Simulation summary

At the r2SCAN+D3(BJ) level, a two-dimensional (2D) nanosheet of TaW2S3Se3 (space group Cm, No. 8) (1 layer) shows a cleavage energy of 0.50 J/m².

At the rVV10 level, a sheet of InGa5Te4S2 (space group Cm) (2 layers) (remark: doubtful) shows an electron affinity of 4.47 eV.

At the HSE06+D3(BJ) level, Sb4Te2S (space group R-3m, No. 166) shows a calculated gap between filled and empty levels of 0.098 eV.

According to r2SCAN meta-GGA, BaAl2Se4 (space group Cccm, No. 66) (remark: doubtful: two programs disagree under PBEsol) has a hole mass (harmonic mean over directions) of 0.752 m_e.

According to PET-OMat-S (machine-learned potential), a neutral vacancy on the In sublattice in Ba2In2O5 (space group C2/c, No. 15) (36-atom cell, from the pure elements) has a defect formation energy of 6.13 eV.

According to DFT (PBEsol), a (001)-oriented Pd8GaGe2 surface (space group Immm, No. 71) (17.4 Å film) has a work function of 4.95 eV.

At the PBEsol+DMFT level, VMoPt14 (space group P4/mmm) shows a largest lasting moment of a d shell in the paramagnet of 0.773 μB and a largest instantaneous moment of a d shell of 2.021 μB.

At the LAK level, neutral interstitial C in SnSi6C7 (space group R3, No. 146) (28-atom cell, from the pure elements) (remark: doubtful: it includes the strain energy of another functional's geometry) shows a defect formation energy of 5.61 eV.

At the DFT (PBEsol) level, cementite-type Cr3C shows a volume of 9.4 Å³ per atom.

According to HISS, neutral interstitial Be in Sr2BeP2 (space group Cmc2_1, No. 36) (30-atom cell) has a calculated widest gap near the Fermi level of 0.766 eV and a calculated gap between filled and empty levels of 0.000 eV.

At the HSE06 hybrid DFT level, a neutral vacancy on the H sublattice (6-fold site) in Rb5H3Cl2 (space group C2/m, No. 12) (30-atom cell, from the pure elements) (remark: doubtful: it includes the strain energy of another functional's geometry) shows a defect formation energy of 0.94 eV.

At the PET-OMat-S+D3(BJ) (machine-learned potential) level, Hf3Zr2SSe9 (space group Cm, No. 8) (remark: without LO-TO splitting) shows a top optical phonon of 291 cm⁻¹.